Computed values

orthorhombic CoRu [Pmma], (011) face
functional: DFT (r2SCAN)
electron work function: 4.76 eV

orthorhombic CuMgO2 [Cmme], (010) face
functional: r2SCAN+rVV10
remark: may be polar
surface energy: 1.37 J m⁻²

tetragonal AgZn2AlSe4 [I-42m], (101) face, slab: large
functional: the study of adsorption in HSE06 (starting from r2SCAN's structures)
E_ads of CO (HSE06): -0.38 eV

monoclinic Sc2Zr2N3 [C2/m]
functional: DFT (r2SCAN)
shear modulus of elasticity: 116 GPa
Young's modulus E: 285 GPa

TiFe6Ga6 [Immm]
functional: DFT (r2SCAN)
calculated density: 7.48 g/cm³
decomposition energy ΔEd (compound minus competing phases): -6 meV per atom
E_coh: 4.04 eV atom⁻¹
density of states at the Fermi level: 0.42 per eV per atom

orthorhombic La2Ni2Zn [Immm], (001) face, NSP calculation
functional: DFT (r2SCAN)
electron work function: 2.30 eV

trigonal ZrTiInN [P-3m1]
functional: DFT (r2SCAN)
total magnetic moment per atom: 0.00 μ_B/atom

monoclinic ScTaO4 [C2/m]
functional: DFT (r2SCAN)
volume per atom: 13.7 A^3/atom

cubic Zr4Rh2N [Fd-3m]
functional: DFT (PBEsol)
incompressibility: 181 GPa

K2U2O7 [P21/c]
functional: hybrid DFT (HSE06)
calculated electronic band gap: 3.61 eV

zinc-blende AlP [F-43m], interstitial sodium atom
functional: the study of a defect (r2SCAN, against HSE06's band edges)
E_form (mid-gap Fermi level, growth conditions favoring the defect): 1.24 eV
energy to form the interstitial from its elemental reservoir at a mid-gap Fermi level: 0.92 eV

tetragonal Ag16InGa7Al8S32 [I-4]
functional: r2SCANh
ΔEf: -0.81 eV atom⁻¹

orthorhombic YNiAg [Pmma]
functional: DFT (r2SCAN)
calculated density: 7.10 g/cm³
decomposition energy ΔEd (compound minus competing phases): 63 meV per atom
E_coh: 4.16 eV atom⁻¹
density of states at the Fermi level: 0.77 per eV per atom

orthorhombic W2O3(PO4)2 [Pnma]
functional: hybrid DFT (HSE06)
calculated smallest direct gap: 4.10 eV

tetragonal LaMg12 [I4/mmm]
functional: DFT (r2SCAN)
volume per atom: 24.1 A^3/atom

rhombohedral MnGe2Se4 [R-3m]
functional: r2SCAN+U+rVV10
largest atomic magnetic moment: 4.25 Bohr magnetons
saturation magnetization: 0.00 T
Fermi-level spin polarization magnitude: 0.00 %
E(lowest non-FM order) − E(FM): -58 meV per magnetic atom

3C-SiC, tellurium substitutional on carbon
functional: the study of a defect in HSE06 (with r2SCAN's lattice and size correction)
EC − ED (HSE06): 0.05 eV
deepest defect transition level measured from the nearer of the VBM and CBM (HSE06): 0.36 eV

cubic Co2VGe [Fm-3m], (331) face
functional: DFT (r2SCAN)
surface energy: 2.22 J m⁻²

HfVGe [I4/mmm], (001) surface
functional: DFT (PBEsol)
surface energy: 2.12 J m⁻²

hexagonal GdInO3, interstitial sodium atom
functional: DFT (r2SCAN)
remark: may include the filling of a band
Na–host binding energy for a single guest atom: -1.39 eV
voltage for inserting one sodium atom: -1.39 V

monoclinic NiSn(BO3)2 [P2/c]
functional: r2SCAN+U
largest atomic magnetic moment: 1.73 Bohr magnetons
saturation magnetization: 0.00 T
E(lowest non-FM order) − E(FM): -4 meV per magnetic atom

tetragonal Ag16ZnGa8Al7Te32 [I-4]
functional: r2SCAN+rVV10
ΔEf: -0.34 eV atom⁻¹

tetragonal Ti2Al3 [P4/m]
functional: DFT (r2SCAN)
total magnetic moment per atom: 0.00 μ_B/atom

trigonal K3TmV2O8 [P-3m1]
functional: r2SCAN+rVV10
remark: 4f moments left out
total magnetic moment per atom: 0.00 μ_B/atom